Simulation summary

We ran r2SCAN on Al32Au15Ir (No. 229) and found that its crystallographic density D_x is 7.69 g cm⁻³, its signed distance to the hull of all other phases (positive above) is 1 meV per atom, its E_coh per atom is 4.12 eV atom⁻¹ and its DOS at the Fermi level is 0.26 per eV per atom.

We ran r2SCAN+U+rVV10 on TcVNiO7 (No. 147) and found that its cell volume per atom is 12.1 Å³/atom.